Relaxed structures from a DFT study of these cases:
- Ag on Pd's site in Pd2Si (P-62m)
- Ag on Si's site in Pd2Si (P-62m)
- interstitial Ag in Pd2Si (P-62m)
- dissolved Ag in Pd2Si (P-62m)
- Ag migration by the interstitial mechanism in Pd2Si (P-62m)
- Ag migration by the vacancy mechanism in Pd2Si (P-62m)

They can include metastable forms and reference structures, such as a clean host or a free molecule. Learned potentials proposed many of the starting structures, and made any amorphous part.

The perfect supercell (72 Pd and 36 Si atoms), relaxed in r2SCAN:
108
Lattice="0 -11.2033 0 -9.7024 -5.6017 0 0 0 -14.0215" pbc="T T T"
Si -0.003 -7.47 -14.02
Pd -2.378 -7.085 -14.019
Pd -7.753 -13.405 -12.268
Si -6.475 -11.205 -12.269
Pd -3.931 -11.206 -12.268
Si -0.006 -11.205 -12.268
Pd -7.737 -8.997 -12.269
Pd -1.266 -8.996 -12.268
Pd -4.504 -7.813 -12.268
Pd -7.165 -5.605 -12.268
Si -3.24 -5.602 -12.268
Pd -0.697 -5.582 -12.269
Pd -4.516 -3.402 -12.269
Pd -1.286 -2.202 -12.269
Pd -8.848 -15.325 -10.515
Si -3.243 -13.068 -10.515
Pd -5.621 -12.692 -10.516
Pd -8.19 -11.201 -10.516
Pd -1.721 -11.201 -10.516
Pd -5.615 -9.723 -10.516
Si -3.238 -9.335 -10.517
Si -6.476 -7.474 -10.517
Si -0.003 -7.469 -10.515
Pd -8.856 -7.091 -10.516
Pd -2.377 -7.085 -10.517
Pd -4.955 -5.61 -10.516
Pd -2.39 -4.116 -10.514
Si -6.472 -3.74 -10.515
Si -0.01 -3.735 -10.516
Pd -7.753 -13.405 -8.762
Si -6.475 -11.205 -8.763
Pd -3.93 -11.206 -8.764
Si -0.007 -11.205 -8.763
Pd -7.736 -8.996 -8.762
Pd -1.268 -8.996 -8.763
Pd -4.501 -7.814 -8.763
Pd -7.165 -5.608 -8.763
Si -3.24 -5.604 -8.763
Pd -0.697 -5.588 -8.763
Pd -4.518 -3.404 -8.763
Pd -1.284 -2.201 -8.763
Pd -8.847 -15.325 -7.011
Si -3.243 -13.068 -7.011
Pd -5.62 -12.692 -7.011
Pd -8.19 -11.201 -7.009
Pd -1.721 -11.201 -7.01
Pd -5.614 -9.723 -7.011
Si -3.237 -9.334 -7.01
Si -6.476 -7.473 -7.012
Si -0.003 -7.47 -7.01
Pd -8.856 -7.091 -7.01
Pd -2.377 -7.085 -7.009
Pd -4.955 -5.61 -7.011
Pd -2.39 -4.115 -7.011
Si -6.472 -3.74 -7.012
Si -0.01 -3.735 -7.01
Pd -7.751 -13.406 -5.258
Si -6.473 -11.205 -5.258
Pd -3.93 -11.205 -5.258
Pd -7.732 -8.994 -5.258
Pd -1.266 -8.996 -5.258
Pd -4.505 -7.812 -5.258
Pd -7.164 -5.607 -5.258
Si -3.241 -5.602 -5.258
Pd -0.698 -5.582 -5.257
Pd -4.519 -3.404 -5.258
Pd -1.285 -2.202 -5.257
Si -0.006 -0.002 -5.257
Pd -8.848 -15.325 -3.506
Si -3.243 -13.068 -3.504
Pd -5.62 -12.692 -3.505
Pd -8.19 -11.201 -3.506
Pd -1.721 -11.2 -3.504
Pd -5.614 -9.723 -3.504
Si -3.237 -9.334 -3.505
Si -6.475 -7.474 -3.504
Si -0.002 -7.469 -3.508
Pd -8.854 -7.091 -3.505
Pd -2.378 -7.086 -3.507
Pd -4.955 -5.61 -3.505
Pd -2.39 -4.115 -3.503
Si -6.473 -3.739 -3.506
Si -0.009 -3.735 -3.505
Pd -7.753 -13.406 -1.753
Si -6.475 -11.206 -1.752
Pd -3.931 -11.207 -1.752
Si -0.005 -11.205 -1.752
Pd -7.737 -8.997 -1.752
Pd -1.265 -8.993 -1.752
Pd -4.502 -7.813 -1.752
Pd -7.164 -5.605 -1.752
Si -3.241 -5.605 -1.752
Pd -0.697 -5.591 -1.753
Pd -4.52 -3.404 -1.752
Pd -1.283 -2.201 -1.752
Pd -8.848 -15.325 0.001
Si -3.243 -13.068 -0.002
Pd -5.621 -12.692 0.001
Pd -8.19 -11.202 0
Pd -1.721 -11.2 0
Pd -5.615 -9.723 0
Si -3.237 -9.334 0.001
Si -6.476 -7.473 0
Pd -8.855 -7.091 0.001
Pd -4.955 -5.611 0.001
Pd -2.39 -4.116 -0.002
Si -6.472 -3.74 0.001
Si -0.01 -3.735 -0.002
